{"formula": "monoclinic Ni3Pd3InSn", "sg": "Pm", "xc": "PBEsol+DMFT", "largest lasting moment of a d shell in the paramagnet [μB]": 0.259, "largest instantaneous moment of a d shell [μB]": 1.006, "mass enhancement of the quasiparticles": 1.807}
{"formula": "Ti5C4", "sg": "I4/m", "xc": "PBEsol+DMFT", "largest lasting moment of a d shell in the paramagnet [μB]": 0.070, "largest instantaneous moment of a d shell [μB]": 1.529, "mass enhancement of the quasiparticles": 1.118}
{"formula": "tetragonal Ag2Co3", "sg": "I4/mmm", "xc": "PBEsol+DMFT", "largest lasting moment of a d shell in the paramagnet [μB]": 1.193, "largest instantaneous moment of a d shell [μB]": 1.723, "mass enhancement of the quasiparticles": 3.529}
{"formula": "monoclinic InMnI3", "sg": "C2/m", "xc": "PBEsol+DMFT", "largest lasting moment of a d shell in the paramagnet [μB]": 4.853, "largest instantaneous moment of a d shell [μB]": 4.868}
{"formula": "tetragonal SrNi2P2", "sg": "I4/mmm", "xc": "PBEsol+DMFT", "largest lasting moment of a d shell in the paramagnet [μB]": 0.063, "largest instantaneous moment of a d shell [μB]": 1.002, "mass enhancement of the quasiparticles": 1.189}
{"formula": "monoclinic NiVO4", "sg": "C2/m", "xc": "PBEsol+DMFT", "largest lasting moment of a d shell in the paramagnet [μB]": 0.862, "largest instantaneous moment of a d shell [μB]": 1.448, "mass enhancement of the quasiparticles": 2.997}
{"formula": "tetragonal Ba3Sc2Cr2As2O5", "sg": "I4/mmm", "xc": "PBEsol+DMFT", "largest lasting moment of a d shell in the paramagnet [μB]": 3.545, "largest instantaneous moment of a d shell [μB]": 3.805}
{"formula": "orthorhombic Fe5Pt6Mn", "sg": "Cmmm", "xc": "PBEsol+DMFT", "largest lasting moment of a d shell in the paramagnet [μB]": 3.870, "largest instantaneous moment of a d shell [μB]": 3.987}
{"formula": "tetragonal Mn3Al5", "sg": "P4/mmm", "xc": "PBEsol+DMFT", "largest lasting moment of a d shell in the paramagnet [μB]": 1.428, "largest instantaneous moment of a d shell [μB]": 2.293, "mass enhancement of the quasiparticles": 2.551}
{"formula": "tetragonal IrMn", "sg": "P4/mmm", "case": "+0.5% biaxial strain in the (001) plane", "xc": "PBEsol+DMFT", "largest lasting moment of a d shell in the paramagnet [μB]": 1.937, "largest instantaneous moment of a d shell [μB]": 2.708, "mass enhancement of the quasiparticles": 3.920}
{"formula": "orthorhombic Fe5CoNi6", "sg": "Immm", "xc": "PBEsol+DMFT", "largest lasting moment of a d shell in the paramagnet [μB]": 2.321, "largest instantaneous moment of a d shell [μB]": 2.631}
{"formula": "trigonal CoIr2In3", "sg": "P-3m1", "case": "on the lattice of CoNi2In3", "xc": "PBEsol+DMFT", "largest lasting moment of a d shell in the paramagnet [μB]": 0.569, "largest instantaneous moment of a d shell [μB]": 1.426, "mass enhancement of the quasiparticles": 1.713}
{"formula": "monoclinic Nb3VAs4Te4", "sg": "C2", "case": "at 6 GPa", "xc": "PBEsol+DMFT", "largest lasting moment of a d shell in the paramagnet [μB]": 1.474, "largest instantaneous moment of a d shell [μB]": 2.285}
{"formula": "orthorhombic MoRu5", "sg": "Cmmm", "xc": "PBEsol+DMFT", "largest lasting moment of a d shell in the paramagnet [μB]": 0.129, "largest instantaneous moment of a d shell [μB]": 1.767, "mass enhancement of the quasiparticles": 1.201}
{"formula": "tetragonal Ca2Ni2O5", "sg": "P4/mmm", "xc": "PBEsol+DMFT", "largest lasting moment of a d shell in the paramagnet [μB]": 0.513, "largest instantaneous moment of a d shell [μB]": 1.340, "mass enhancement of the quasiparticles": 2.911}
{"formula": "tetragonal Ta2CrFe", "sg": "P4_2/mmc", "xc": "PBEsol+DMFT", "largest lasting moment of a d shell in the paramagnet [μB]": 0.424, "largest instantaneous moment of a d shell [μB]": 1.816, "mass enhancement of the quasiparticles": 1.390}
{"formula": "trigonal KYNiCl6", "sg": "P312", "xc": "PBEsol+DMFT", "largest lasting moment of a d shell in the paramagnet [μB]": 1.865, "largest instantaneous moment of a d shell [μB]": 1.901}
{"formula": "orthorhombic VTaS4", "sg": "Pnc2", "xc": "PBEsol+DMFT", "largest lasting moment of a d shell in the paramagnet [μB]": 1.265, "largest instantaneous moment of a d shell [μB]": 2.110, "mass enhancement of the quasiparticles": 2.412}
{"formula": "trigonal VWZn", "sg": "P3m1", "case": "-2% biaxial strain in the (11-20) plane", "xc": "PBEsol+DMFT", "largest lasting moment of a d shell in the paramagnet [μB]": 0.222, "largest instantaneous moment of a d shell [μB]": 1.869, "mass enhancement of the quasiparticles": 1.177}
{"formula": "cubic CoNi7", "sg": "Fm-3m", "xc": "PBEsol+DMFT", "largest lasting moment of a d shell in the paramagnet [μB]": 1.354, "largest instantaneous moment of a d shell [μB]": 1.781, "mass enhancement of the quasiparticles": 2.526}
{"formula": "monoclinic Mg2ZrVN4", "sg": "P2/m", "xc": "PBEsol+DMFT", "largest lasting moment of a d shell in the paramagnet [μB]": 0.548, "largest instantaneous moment of a d shell [μB]": 1.684, "mass enhancement of the quasiparticles": 1.567}
{"formula": "Ni3Co", "sg": "P63/mmc", "xc": "PBEsol+DMFT", "largest lasting moment of a d shell in the paramagnet [μB]": 1.218, "largest instantaneous moment of a d shell [μB]": 1.728, "mass enhancement of the quasiparticles": 2.487}
{"formula": "NiNb2S4Se2", "sg": "C2/m", "case": "+2.4% shear strain between [001] and [010]", "xc": "PBEsol+DMFT", "largest lasting moment of a d shell in the paramagnet [μB]": 0.061, "largest instantaneous moment of a d shell [μB]": 1.655, "mass enhancement of the quasiparticles": 1.092}
{"formula": "orthorhombic PtNi", "sg": "Pmmn", "case": "-2% uniaxial strain along [001]", "xc": "PBEsol+DMFT", "largest lasting moment of a d shell in the paramagnet [μB]": 0.336, "largest instantaneous moment of a d shell [μB]": 1.060, "mass enhancement of the quasiparticles": 1.671}